DFT results

## ScMgZr4 [No. 11]
r2SCAN meta-GGA results
mean Sc Bader volume: 14.3 Å³
mean Mg Bader volume: 9.6 Å³
mean Zr Bader volume: 29.0 Å³

## Na3ScSb2Se6 [No. 12]
r2SCAN+rVV10 results
mean Na Bader volume: 9.6 Å³
mean Sc Bader volume: 11.1 Å³
mean Sb Bader volume: 21.5 Å³
mean Se Bader volume: 35.2 Å³

## C13H15NO4S [No. 4]
r2SCAN+rVV10 results
mean C Bader volume: 9.1 Å³
mean H Bader volume: 6.1 Å³
mean O Bader volume: 14.6 Å³
mean N Bader volume: 13.0 Å³
mean S Bader volume: 31.7 Å³

## Ba3Rh2Sn3 [Cmcm]
r2SCAN meta-GGA results
mean Ba Bader volume: 29.4 Å³
mean Rh Bader volume: 27.1 Å³
mean Sn Bader volume: 33.0 Å³

## Cu5Ge2S7 [No. 5]
r2SCAN meta-GGA results
mean Cu Bader volume: 13.3 Å³
mean Ge Bader volume: 13.5 Å³
mean S Bader volume: 22.8 Å³

## Hg3AsS4Br [P63mc]
r2SCAN meta-GGA results
mean Hg Bader volume: 23.9 Å³
mean As Bader volume: 23.8 Å³
mean S Bader volume: 26.2 Å³
mean Br Bader volume: 34.7 Å³

## Sc2Fe2CP2 [No. 12]
r2SCAN meta-GGA results
mean Sc Bader volume: 10.3 Å³
mean Fe Bader volume: 10.9 Å³
mean C Bader volume: 12.4 Å³
mean P Bader volume: 18.5 Å³

## KAs4O6I [No. 191]
r2SCAN+rVV10 results
mean K Bader volume: 20.6 Å³
mean As Bader volume: 15.6 Å³
mean O Bader volume: 15.3 Å³
mean I Bader volume: 42.4 Å³

## SrZn2GaAl [No. 107]
r2SCAN meta-GGA results
mean Sr Bader volume: 19.2 Å³
mean Zn Bader volume: 20.9 Å³
mean Ga Bader volume: 24.6 Å³
mean Al Bader volume: 17.1 Å³

## CaYPt10 [No. 47]
r2SCAN meta-GGA results
mean Ca Bader volume: 13.2 Å³
mean Y Bader volume: 15.0 Å³
mean Pt Bader volume: 18.9 Å³

## Sc2HfRh5Si2 [No. 127]
r2SCAN meta-GGA results
mean Sc Bader volume: 10.5 Å³
mean Hf Bader volume: 13.3 Å³
mean Rh Bader volume: 20.0 Å³
mean Si Bader volume: 11.0 Å³

## Ti3Ru2Ag [No. 123]
r2SCAN meta-GGA results
mean Ti Bader volume: 10.0 Å³
mean Ru Bader volume: 20.4 Å³
mean Ag Bader volume: 21.5 Å³